[HSE06+BSE] AlB₂N₃ in Cmc2₁, orthorhombic: Eb^exc of the direct-exciton ground state = 0.443 eV, real part of the complex refractive index at 589 nm with excitonic effects = 2.163
[HSE06+BSE] CaC₂N₂S₂ in C2/c, monoclinic: Eb^exc of the direct-exciton ground state = 1.369 eV, real part of the complex refractive index at 589 nm with excitonic effects = 2.074
[HSE06+BSE] RbLiTeO₄ in I4̄, tetragonal: Eb^exc of the direct-exciton ground state = 2.433 eV, lowest optically allowed excitonic transition energy = 3.437 eV
[HSE06+BSE] LuSbO4 in C2/m (remark: doubtful): Eb^exc of the direct-exciton ground state = 0.842 eV, lowest optically allowed excitonic transition energy = 3.911 eV, real part of the complex refractive index at 589 nm with excitonic effects = 1.888
[G0W0+BSE] lithium azide (LiN₃) in R3̄m, rhombohedral: Eb^exc of the direct-exciton ground state = 3.373 eV, real part of the complex refractive index at 589 nm with excitonic effects = 1.672
[HSE06+BSE] CaCN2 in C2/m: Eb^exc of the direct-exciton ground state = 1.150 eV, real part of the complex refractive index at 589 nm with excitonic effects = 1.942
[HSE06+BSE] lithium hexafluorotantalate (LiTaF₆) in Fm3̄m, cubic: Eb^exc of the direct-exciton ground state = 3.999 eV, lowest optically allowed excitonic transition energy = 5.333 eV, real part of the complex refractive index at 589 nm with excitonic effects = 1.504
[HSE06+BSE] Na₂CaGeCl₆ in R3, rhombohedral, -0.75% biaxial strain in the (0001) plane: Eb^exc of the direct-exciton ground state = 0.916 eV, lowest optically allowed excitonic transition energy = 4.229 eV, real part of the complex refractive index at 589 nm with excitonic effects = 2.009
[HSE06+BSE] aluminum niobate (AlNbO₄) in Cmmm, orthorhombic: Eb^exc of the direct-exciton ground state = 0.557 eV
[G0W0+BSE] CsH₂N in P2₁/m, monoclinic: Eb^exc of the direct-exciton ground state = 0.848 eV, lowest optically allowed excitonic transition energy = 4.067 eV, real part of the complex refractive index at 589 nm with excitonic effects = 1.726
[HSE06+BSE] HfZrO4 in C2/m, on the lattice of HfTiO4: Eb^exc of the direct-exciton ground state = 0.558 eV, real part of the complex refractive index at 589 nm with excitonic effects = 2.085
[HSE06+BSE] HfThCl₈ in I4̄m2, tetragonal, +1% biaxial strain in the (110) plane (remark: doubtful): Eb^exc of the direct-exciton ground state = 0.840 eV, lowest optically allowed excitonic transition energy = 4.148 eV, real part of the complex refractive index at 589 nm with excitonic effects = 2.164